DFT results

compound  symmetry  case  method  remark  result
one Ta atom adsorbed on a freestanding 1H-MoS2 monolayer bearing one upper-surface V_S, at 6% biaxial tension  -  at the saddle point for penetration through the sheet  r²SCAN+rVV10  -  deformation energy of the sheet 1.30 eV
Si dangling bond backed by two Si and one Ge near the SiO2/Si0.75Ge0.25(110) interface, with the Si0.75Ge0.25 strained to Si  -  0.8 Å into the Si0.75Ge0.25 from interface 2, total charge +1, reaction: Si-H + H in a bond of the channel → bare Si + H2  HISS  one path at one site in one model; an end point may not be fully relaxed; more than one step, with one saddle converged; the same calculation in HSE06 missed its lab check  saddle-point energy referenced to the lone neutral dangling bond, a free H2 molecule and a hole at the Si0.75Ge0.25 VBM 0.66 eV
BP on MoSSe in AbA Ca stacking, MoSSe ordered Se-Mo-S from the bottom  -  stacking sequence read from the bottom up, capital letters denote anions, lattice-matched by strain  rev-vdW-DF2  not checked against measurements; sensitive to the choice of valence shells  energy vs. the AbA Bc stacking 38.72 meV per unit cell; van der Waals gap (distance between facing atomic planes) 3.498 Å
densified SiO2 glass  -  reaction Si-O + H2 → Si-H + H-O of one molecule with one Si-O bond, lowest among the bonds of this kind examined  PBE0-D3(BJ) on r²SCAN+rVV10 geometries  the same calculation in r2SCAN+rVV10 missed its lab check on reaction energies; the glass is a bond-switching model  product-state energy with the free molecule plus empty glass as the zero of energy (negative = more stable) 0.24 eV
TaIr  Pmma  -  RPBE  not checked against measurements; the lattice has imaginary phonons at 295 K in one or more functionals  ballistic conductance per unit area across the (111) plane 0.937 ×10¹⁵ S/m²; mean ballistic G/A, averaged over all planes 0.828 ×10¹⁵ S/m²
wet-etch step in which HF in water breaks the Ge-O bond of Ge(OH)3-OSiH3 (cluster model of the oxide formed on SiGe)  -  extra explicit waters: 4, etchant: 1 M, mechanism: associative  ωB97M-V/SMD//B3LYP-D4  this method missed its lab check  electronic energy of the post-reaction complex with respect to the separated reactants -51.1 kJ mol⁻¹
reaction Si3H8* → SiH3SiH2SiH2* + H* on Si-terminated PtSi(011) (axes b < a < c) precovered with 3.8 CH3 per nm²  -  1.58 nm² of surface per periodic cell  optB88-vdW//rev-vdW-DF2  the same calculation in rev-vdW-DF2 missed its lab check on clean surfaces' barriers  energy barrier for the surface reaction from the adsorbed initial state 0.49 eV; Ea,rev (from separately adsorbed products) 1.76 eV; change in transition-state energy from the clean surface, with both energies relative to the gas 0.03 eV
an O vacancy near the interface of HfO2 on Ge(001)  -  3.4 Å into the amorphous HfO2 from interface 1, the upper (001) face of Ge against HfO2, at a site bonded to 3 Hf, Fermi level at the VBM of Ge, against O2 molecules  HISS  one site in one model; includes a wider rearrangement of the stack; the defect moves or rebonds away from this site; not checked against measurements  formation energy of the defect with charge q = 0 3.04 eV